First-principles data

Compound & Space group & Case & Method & Remark & Result & lab value \\
\hline
La2Zn2SiGe & P-6m2 & - & PBEsol & - & formation energy -0.69 eV/atom & - \\
cobalt digermanide & P42/mnm, no. 136 & +3% (001) biaxial strain & LDA & - & calculated band gap 0.00 eV & unstrained CoGe2 (phase not stated): band gap 0 eV (metallic, no gap) \\
ordered Cd0.5Zn0.5Se0.25Te0.75 & P3m1, no. 156 & - & r²SCAN & - & formation energy -0.56 eV/atom & - \\
ordered Mg0.5Cd0.5S & Cm, no. 8 & - & r²SCAN & - & volume 24.0 Å³/atom & - \\
ordered Ga0.5Al0.5P0.5As0.5 & Pmm2, no. 25 & +0.75% (100) biaxial strain & GLLB-SC & - & calculated smallest direct gap 2.270 eV & - \\
ordered TiVS0.5Se3.5 & P3m1, no. 156 & keeping the Ti2Mo2SSe7 lattice & r2SCAN+D3(BJ) & doubtful: the average over energy may be far from the value at the Fermi level itself, and can even change the other way & density of states within about 0.4 eV of the Fermi level 0.285 states/eV per atom & - \\
RhNi4Al5 & P3m1, no. 156 & 2 GPa & CHGNet 0.3.0 (machine-learned potential) & - & volume 13.1 Å³/atom & - \\
LaAg2AlPb & I41/amd & - & PBEsol & - & formation energy -0.33 eV/atom & - \\
Nb2SiC & P63/mmc & - & SevenNet-l3i5 (machine-learned potential) & without LO-TO splitting & highest zone-center phonon frequency 522 cm-1 & - \\
Hf2Co3Ni4 & C2/m & -2.4% biaxial strain in the (010) plane & OFR2 & - & density of states within about 0.2 eV of the Fermi level 0.848 states/eV per atom; spin polarisation near the Fermi level -27.03 %; largest spin moment on one atom 1.205 μB & - \\
KLaHf2O6 & Amm2, no. 38 & - & HSE06@PBE & - & calculated band gap 5.43 eV & - \\
In2Se & Pnnm & - & PBEsol & - & density of states within about 0.4 eV of the Fermi level 0.308 states/eV per atom & - \\
KAuSe2O8 & P-1, no. 2 & keeping the KAuS2O8 lattice & PBEsol & - & mean distance to the nearest neighbour 1.786 Å; mean distance from the Se site to its 4 nearest neighbours 1.679 Å & - \\
MnP-type PdGe & Pnma & - & LAK & - & density of states within about 0.2 eV of the Fermi level 0.225 states/eV per atom & - \\
Tl4CdHgS4 & P2/m & - & r²SCAN & - & formation energy -0.36 eV/atom & - \\
CrNiCo4Al2 & R-3m & - & LDA & doubtful: it includes the strain energy of another functional's geometry & formation energy -0.25 eV/atom & - \\